Calculated properties

HSE06 hybrid DFT predicts that MoZrW2C4 (space group P2/m) has a theoretical E_gap of 0.0 eV. DFT-LDA predicts that a free-standing 2D crystal of CrAsS4 has a net magnetic moment μ of 0.3 Bohr magnetons per atom. GFN1-xTB (tight binding) gives Ir8Zr (space group I4/mmm) a volume of 17 Å^3/atom. GGA-PBEsol gives NiPt2CoFe6 (space group P4mm) (at 7.5 GPa) an electronic density of states near the Fermi level (within about 0.2 eV) of 0.890 states/eV per atom, a spin polarisation of the electronic states near the Fermi level of -38.43 % and a largest local spin magnetic moment μ_spin of 2.847 μ_B. r2SCAN meta-GGA predicts that V2Lu2O7 (space group Fd-3m) (constrained to the Lu2Zr2O7 lattice) has a mean nearest-neighbour distance of 2.081 Å and an average nearest-neighbor distance at the 6-coordinate V site of 2.016 Å. MVS predicts that AlV5C2 (space group P-6m2) has an electronic density of states near the Fermi level (within about 0.2 eV) of 0.853 states/eV per atom. MACE-MPA-0 (machine-learned potential) gives Ta2CaKO6 (space group Fm-3m) a bulk modulus B of 182 GPa. PET-MAD-S 1.6 (machine-learned potential) predicts that In4B2Sb3As3 (space group P-4m2) has a bulk modulus B of 63 GPa. HSE12 gives BaGeAs2O8 (space group C2/m) (ε_biax = +1.6% in the (001) plane) a lowest photon energy hν with α ≥ 10 μm⁻¹ of 6.577 eV, a reflectance (589 nm) of 7.009 %, an optical constant n at 589 nm of 1.720, an optical constant k at λ = 589 nm of 0.000, an optical constant n at 193 nm of 2.067 and an optical constant k at λ = 193 nm of 0.084. r2SCAN+D3(BJ) predicts that ordered Bi2Se1.5Te1.5 (space group R-3m) has a volume of 32 Å^3/atom. GGA-PBEsol predicts that Co6Pd5Mn (space group Cmmm) has a net magnetic moment μ of 1.3 Bohr magnetons per atom. r2SCAN-L predicts that BaAs3 (space group C2/m) (-1% uniaxial strain along [001]) has an electronic density of states near the Fermi level (within about 0.2 eV) of 0.057 states/eV per atom.